Sc2GeO5 (C2/c)
functional: r2SCAN
r2SCAN band gap before spin-orbit correction: 4.94 eV

hexagonal Mg₆PtBi₂ (#189)
functional: r2SCAN
ρ × λ (worst axis): 21.5 ×10⁻¹⁶ Ω m²

monoclinic Ca₃SiO₄Cl₂ (#14)
functional: r2SCAN
electron effective mass at 14° from the normal to the bc plane: 0.49 m_0
conduction-band effective mass along b: 0.60 m_0
electron effective mass me* at 14° from c: 0.63 m_0

tetragonal Fe₄Zn (#87)
functional: r2SCAN + spin-orbit coupling
magnetocrystalline anisotropy constant: -1.17 MJ/m³
MAE: -0.11 meV per magnetic atom
spin part of the magnetisation: 2.04 T

monoclinic CaAuAl (#11)
functional: r2SCAN
theoretical fundamental gap including spin–orbit effects: 0.00 eV

quaternary Heusler TiFeCoSn
functional: r2SCAN
N(EF) including spin-orbit coupling: 0.32 per eV per atom

orthorhombic TlNiPu₂S₄ (#63)
functional: HSE06
theoretical lowest direct bandgap: 0.81 eV

tetragonal SrSnBi₂ (#123)
functional: r2SCAN+rVV10
n(Bi 6p) per atom summed over filled states: 3.5
centroid of the occupied Bi 6p PDOS (EF = 0): -2.53 eV

Cs2WCl2F4 (C2/m)
functional: HSE06
theoretical lowest direct bandgap: 2.51 eV

trigonal LaHfTaO₆ (#163)
functional: r2SCAN
energy separation between the two highest valence bands: 0.02 eV

Ti4RhGa3 (P4/mmm)
functional: r2SCAN
interband ε2 at 3 eV: 14
interband ε2 at 5 eV: 10

Ag3SbS3 (P21/c)
functional: r2SCAN
energy separation between the two highest valence bands: 0.00 eV